First-principles data

formula	method	remark	Em(Si_Mo–V_Mo) along [11̄2] [eV]	Em(Si_Mo–V_Mo) along [11̄1̄] [eV]	Si interstitial(cy) migration barrier along [11̄2] [eV]	Si interstitial(cy) migration barrier along [11̄1̄] [eV]
Si diffusion along the Σ3 (110) twist grain boundary in bcc Mo	DFT-PBEsol	the same calculation in r2SCAN missed its lab check	1.31	1.31	1.29	1.73